V5RuGe2 [P-4m2] | r2SCAN+SOC | formation enthalpy: -0.48 eV atom⁻¹
Na3RhO4 [I4/mmm] | DFT (r2SCAN) | formation enthalpy: -1.21 eV atom⁻¹
tetragonal In5SiS4 [I4/m] | PET-OMAD-S (machine-learned potential) | formation enthalpy: -0.37 eV atom⁻¹
BaYPt4 [F-43m] | hybrid DFT (HSE06) (remark: doubtful: it includes the strain energy of another functional's geometry) | formation enthalpy: -0.97 eV atom⁻¹
Hf2Al2C3 [C2/m] | RPA@r2SCAN | formation enthalpy: -0.47 eV atom⁻¹
tetragonal Zr2MoSb [P4/mmm] | PET-OMat-S (machine-learned potential) | formation enthalpy: -0.33 eV atom⁻¹
orthorhombic Hf3Zr2TiAg6 [Cmm2] | hybrid DFT (HSE06) | formation enthalpy: -0.09 eV atom⁻¹
tetragonal Ta12FeOs3 [I4/mmm] | MACE-MPA-0 (machine-learned potential) | formation enthalpy: -0.22 eV atom⁻¹
tetragonal IrCoNi4Al6 [I4mm] | DFT (r2SCAN) | formation enthalpy: -0.70 eV atom⁻¹
trigonal LaYCu2O4 [P-3m1] | SevenNet-l3i5 (machine-learned potential) | formation enthalpy: -2.33 eV atom⁻¹
cubic VSn [P2_13] | r2SCAN+SOC | formation enthalpy: 0.12 eV atom⁻¹
monoclinic BiBr2I [C2/m] | rev-vdW-DF2 | formation enthalpy: -0.92 eV atom⁻¹
TiMo4 [I4/m] | PET-MAD-S 1.6 (machine-learned potential) | formation enthalpy: -0.14 eV atom⁻¹
tetragonal SrB2Te4 [I422] | RPA@r2SCAN (remark: doubtful: it includes the strain energy of another functional's geometry) | formation enthalpy: -0.41 eV atom⁻¹
Hg2SnSiP4 [I-4] | PET-OMAD-S+D3(BJ) (machine-learned potential) | formation enthalpy: -0.02 eV atom⁻¹
Mn3Sn [Pm-3n] | SevenNet-0 (machine-learned potential) (remark: not the ground state) | formation enthalpy: 0.21 eV atom⁻¹
orthorhombic Sn2H6Cl5SeTa [Cmc2_1] | vdW-DF-cx (remark: doubtful: it includes the strain energy of another functional's geometry) | formation enthalpy: -0.58 eV atom⁻¹
tetragonal Nb5Pt3 [P-4m2] | PET-MAD-S 1.6 (machine-learned potential) | formation enthalpy: -0.50 eV atom⁻¹
rhombohedral Pb3BiO6 [R-3] | OFR2 | formation enthalpy: -1.06 eV atom⁻¹
trigonal Cd3Zn3S2Te4 [P3m1] | DFT-PBEsol | formation enthalpy: -0.42 eV atom⁻¹
monoclinic TaNbAsN [Cm] | PET-MAD-S 1.6 (machine-learned potential) | formation enthalpy: -0.81 eV atom⁻¹
PdPtSi [P4/nmm] | SCAN (remark: doubtful: it includes the strain energy of another functional's geometry) | formation enthalpy: -0.82 eV atom⁻¹
Heusler UNi2In | DFT-PBEsol | formation enthalpy: -0.05 eV atom⁻¹
triclinic C23H12F3NO6S4 [P-1] | r2SCAN+D3(BJ) (remark: doubtful: it includes the strain energy of another functional's geometry) | formation enthalpy: -0.36 eV atom⁻¹
tetragonal Ir2CoAl2 [I4/mmm] | DFT-PBEsol | formation enthalpy: -0.34 eV atom⁻¹
orthorhombic SnZn3S2Se2 [Cmm2] | hybrid DFT (HSE06) (remark: doubtful: it includes the strain energy of another functional's geometry) | formation enthalpy: -0.63 eV atom⁻¹
hexagonal MgZrSe2 [P6_3/mmc] | MACE-MPA-0+D3(BJ) (machine-learned potential) | formation enthalpy: -1.30 eV atom⁻¹
trigonal LuScTe2 [P-3m1] | hybrid DFT (HSE06) (remark: doubtful: it includes the strain energy of another functional's geometry) | formation enthalpy: -1.29 eV atom⁻¹
rhombohedral Nb4GaC2 [R-3m] | PET-MAD-S 1.6 (machine-learned potential) | formation enthalpy: -0.60 eV atom⁻¹
cubic TlYbF3 [Pm-3m] | r2SCAN+rVV10 | formation enthalpy: -3.58 eV atom⁻¹
rhombohedral Rh3PO7 [R3m] | DFT-PBEsol (remark: doubtful) | formation enthalpy: -0.96 eV atom⁻¹
BaCo3Cu2 [P6/mmm] | DFT-PBEsol | formation enthalpy: 0.30 eV atom⁻¹